At the r2SCAN on r2SCAN+rVV10 geometries level, a surface Ir atom (bonded to 9 Ir, and to Cl of the adsorbate; level with the adsorbate-free surface's top heavy atom; one of 3 alike) beside reacted HCl (split into Cl (on Ir) and H (on Ir)) on pristine Ir(111) (areal coverage of 0.98 per square nanometer) (remark: other products may be lower) shows a Bader charge of Ir (ground state) of 0.04 e and a Bader charge of Ir (with the core hole, counting its charge) of -0.11 e.

At the r2SCAN+rVV10 level, one Ir atom on free-standing 1H-MoS₂ single layer with one column of S (upper and lower) substituted by O (as adsorbed) shows a Bader charge of Ir of 0.30 e, a Hirshfeld moment of Ir of 0.85 μB, a net spin moment of 1 μB, a shortest Ir-S distance of 2.20 Å, a shortest Ir-O distance of 2.27 Å and a shortest Ir-Mo distance of 2.63 Å.

At the r2SCAN on r2SCAN+rVV10 geometries level, an Ir atom (in C10H14IrO4; bonded to 4 O, and to Si of the surface) of the adsorbed product of the step Si-H* + Ir(acac)3 → Si-Ir(acac)2* + Hacac on Si(100)-(2×1), with one H on each dimer atom (coverage 0.85 per nm²) (remark: the product may have lower forms) shows a Bader charge of Ir (ground state) of 0.56 e, a Bader charge of Ir (with the core hole, counting its charge) of 0.65 e and an adsorbate's gain of Bader electrons with the core hole (which overstates the charge transfer) of 0.34.

At the r2SCAN+rVV10 level, one iridium atom on free-standing monolayer 1H-WSe₂ with one tungsten vacancy (adatom arriving from the upper side, at its relaxed position) shows a Bader charge of Ir of 0.07 e, a Hirshfeld moment of Ir of 0.12 μB, a net spin moment of 3 μB and a shortest Ir-Se distance of 2.29 Å.

According to r²SCAN, Ir interstitial in a-Al₂O₃ (in the +3 charge state, mean over the most stable site of each cell) (remark: a learned potential made the glass) has a Bader charge of Ir of 1.29 e and a net spin moment of 0 μB.

According to r²SCAN, an extra Ir atom in amorphous HfO2 (charge 0, mean over cells' lowest sites) (remark: a learned potential made the glass) has a Bader charge of Ir of 0.03 e and a net spin moment of 1 μB.

At the r²SCAN level, Ir interstitial in a-Pd₇₈Cu₆Si₁₆ (seeded in the largest open-volume sites and relaxed, site-averaged) (remark: a learned potential made the glass) shows a Bader charge of Ir (at rest) of -0.67 e, a Bader volume of Ir (at rest) of 17.8 Å³, a magnetic moment of Ir (at rest) of 0.0 μB and a distance from Ir to its nearest atom (at rest) of 2.37 Å.

According to r2SCAN+rVV10, single Ir atom on suspended single-layer 1T-ZrS₂ with one V_S in the top face (adatom arriving from the upper side, at its relaxed position) has a Bader charge of Ir of -0.82 e, a Hirshfeld moment of Ir of 0.58 μB, a net spin moment of 1 μB, a shortest Ir-S distance of 2.52 Å and a shortest Ir-Zr distance of 2.52 Å.

At the r²SCAN level, Ir on Ru's site in amorphous Ru72B28 (mean over sites) (remark: a learned potential made the glass) shows a Bader charge of Ir of -0.43 e, a Bader volume of Ir of 15.4 Å³, a magnetic moment of Ir of 0.0 μB and a distance from Ir to its nearest atom of 2.16 Å.

According to r²SCAN, Ir interstitial in a-Ni₅₀Zr₅₀ (seeded in the largest open-volume sites and relaxed, site-averaged) (remark: a learned potential made the glass) has a Bader charge of Ir (at the easiest hop's saddle) of -1.84 e, a Bader volume of Ir (at the easiest hop's saddle) of 23.6 Å³, a magnetic moment of Ir (at the easiest hop's saddle) of 0.0 μB and a distance from Ir to its nearest atom (at the easiest hop's saddle) of 2.46 Å.

At the r²SCAN level, Ir interstitial in a-Ta₃₉Al₁₄N₄₇ (seeded in the largest open-volume sites and relaxed, site-averaged) (remark: a learned potential made the glass) shows a Bader charge of Ir (at rest) of -1.38 e, a Bader volume of Ir (at rest) of 21.9 Å³, a magnetic moment of Ir (at rest) of 0.0 μB and a distance from Ir to its nearest atom (at rest) of 2.15 Å.

At the r²SCAN level, Ir-for-Ta substitution in amorphous Ta₄N (unweighted average over sites) (remark: a learned potential made the glass) shows a Bader charge of Ir of -1.45 e, a Bader volume of Ir of 21.6 Å³, a magnetic moment of Ir of 0.0 μB and a distance from Ir to its nearest atom of 2.31 Å.

According to r²SCAN, Ir interstitial in a-Pd₈₀Si₂₀ (seeded in the largest open-volume sites and relaxed, site-averaged) (remark: a learned potential made the glass) has a Bader charge of Ir (at the easiest hop's saddle) of -0.85 e, a Bader volume of Ir (at the easiest hop's saddle) of 18.9 Å³, a magnetic moment of Ir (at the easiest hop's saddle) of 0.0 μB and a distance from Ir to its nearest atom (at the easiest hop's saddle) of 2.27 Å.

At the r²SCAN level, Ir interstitial in a-Ta₇₅Si₂₅ (seeded in the largest open-volume sites and relaxed, site-averaged) (remark: a learned potential made the glass) shows a Bader charge of Ir (at the easiest hop's saddle) of -1.97 e, a Bader volume of Ir (at the easiest hop's saddle) of 21.7 Å³, a magnetic moment of Ir (at the easiest hop's saddle) of 0.0 μB and a distance from Ir to its nearest atom (at the easiest hop's saddle) of 2.37 Å.

According to r2SCAN on r2SCAN+rVV10 geometries, a surface Ir atom (bonded to 6 O; 1.2 Å below the surface's top heavy atom; one of 6 alike) of bare IrO2(110) (remark: the thin slab distorts) has a Bader charge of Ir (ground state) of 1.81 e and a Bader charge of Ir (with the core hole, counting its charge) of 1.58 e.

At the r²SCAN level, iridium substituting for aluminum in Al₃Sc [Pm3̄m, cubic] shows a Bader charge of Ir of -3.49 e, a magnetic moment of Ir of 0.0 μB, a relaxation volume of -3.6 Å³, a shortest Ir-Al distance of 2.76 Å and a shortest Ir-Sc distance of 2.95 Å.

According to r²SCAN, Ir on Cu's site in Cu [Fm-3m] has a Bader charge of Ir of -0.66 e, a magnetic moment of Ir of 0.0 μB, a relaxation volume of 3.9 Å³ and a shortest Ir-Cu distance of 2.56 Å.

At the r²SCAN level, an extra Ir atom in amorphous fluorosilicate glass (SiOF) with 7% F (in the +1 charge state, mean over the most stable site of each cell) (remark: the glass is a bond-switching model) shows a Bader charge of Ir of 0.54 e and a net spin moment of 0.7 μB.

At the r²SCAN level, Ir interstitial in a-WN (seeded in the largest open-volume sites and relaxed, site-averaged) (remark: a learned potential made the glass) shows a Bader charge of Ir (at rest) of -0.21 e, a Bader volume of Ir (at rest) of 16.9 Å³, a magnetic moment of Ir (at rest) of 0.0 μB and a distance from Ir to its nearest atom (at rest) of 2.11 Å.

According to r2SCAN+rVV10, Ir adatom on free-standing 1H-WS₂ monolayer with a WS_3 vacancy cut from the upper face, one W removed with three of its S neighbours (adatom arriving from the upper side, at its relaxed position) has a Bader charge of Ir of -0.18 e, a Hirshfeld moment of Ir of 0.07 μB, a net spin moment of 1 μB, a shortest Ir-S distance of 2.30 Å and a shortest Ir-W distance of 2.85 Å.

According to r²SCAN, Ir-for-Cu substitution in amorphous Cu₅₀Ta₅₀ (unweighted average over sites) (remark: a learned potential made the glass) has a Bader charge of Ir of -1.50 e, a Bader volume of Ir of 19.2 Å³, a magnetic moment of Ir of 0.0 μB and a distance from Ir to its nearest atom of 2.52 Å.

At the r²SCAN level, Ir interstitial in a-Ta₅₀Si₂₀N₃₀ (seeded in the largest open-volume sites and relaxed, site-averaged) (remark: a learned potential made the glass) shows a Bader charge of Ir (at the easiest hop's saddle) of -1.43 e, a Bader volume of Ir (at the easiest hop's saddle) of 21.4 Å³, a magnetic moment of Ir (at the easiest hop's saddle) of 0.0 μB and a distance from Ir to its nearest atom (at the easiest hop's saddle) of 2.19 Å.

According to r2SCAN+rVV10, single Ir atom on a pristine 2D GaSe sheet, one monolayer thick and freestanding (as adsorbed) has a Bader charge of Ir of -0.03 e, a Hirshfeld moment of Ir of 2.02 μB, a net spin moment of 3 μB and a shortest Ir-Se distance of 2.58 Å.

According to r2SCAN on r2SCAN+rVV10 geometries, an Ir atom (in C10H14IrO4; bonded to 4 O, and to 2 N of the surface) of the adsorbed product of the step N-H* + Ir(acac)3 → N-Ir(acac)2* + Hacac on Si₃N₄(0001) (β phase, NH₂: 6.0 nm⁻², NH: 6.0 nm⁻²) (areal coverage of 0.67 per square nanometer) (remark: the product may have lower forms) has a Bader charge of Ir (ground state) of 1.40 e, a Bader charge of Ir (with the core hole, counting its charge) of 1.36 e and an adsorbate's gain of Bader electrons with the core hole (which overstates the charge transfer) of 0.40.